Computed values

With rVV10, we obtain for niobium at the hafnium position in 1T-hafnium ditelluride (1-in-9 replacement) a density of states within about 0.4 eV of the Fermi level of 0.367 states/eV per atom. With r2SCAN+D3(BJ), we obtain for fluorine at the carbon position (next to 3 Al and 3 Zr) in Al4Zr2C5 in R-3m (1-in-20 replacement) a density of states within about 0.4 eV of the Fermi level of 0.124 states/eV per atom. With HSE06, we obtain for the (11-20) surface of YZnAsO in R-3m (3.9 Å film) a surface energy of 0.76 J/m2. Calculations on KCuTe in P-6m2 with r2SCAN+SOC (remark: doubtful: it includes the strain energy of another functional's geometry) yield an energy of formation of -0.69 eV/atom. With HSE06, we obtain for a (11-20)-oriented surface of Fe3Ga2 in R-3m (6.1-Å-thick slab) (remark: doubtful: it includes the strain energy of another functional's geometry) a surface energy of 1.33 J/m2. With r2SCAN+SOC, we obtain for molybdenum at the scandium position (site 2 of 2) in Sc6PTe3Se2 in C2/m (1-in-18 replacement) a density of states within about 0.4 eV of the Fermi level of 0.480 states/eV per atom. Calculations on Cd2Zn3SSe4 in C2 with r2SCAN yield a calculated widest gap near the Fermi level of 1.557 eV and a calculated gap between filled and empty levels of 1.557 eV. With HSE06+D3(BJ), we obtain for a sheet of VSn2S5Se in Cm (2 layers) (remark: doubtful) an ionization energy of 6.72 eV. With LAK, we obtain for a (010)-oriented surface of ZnGaNO in Pmc21 (16.7-Å-thick slab) a calculated smallest direct gap of 1.875 eV. Calculations on a (11-20)-oriented surface of Cd3Hg2SeTe4 in R3m (6.8-Å-thick slab) with N12-SX yield an ionization energy of 5.39 eV. With rVV10, we obtain for Hf4PtS10 in C2/m an energy of formation of -1.42 eV/atom. Calculations on TaMnCo2 in Fm-3m with MACE-MPA-0 (machine-learned potential) (remark: without LO-TO splitting) yield a top optical phonon of 217 cm-1.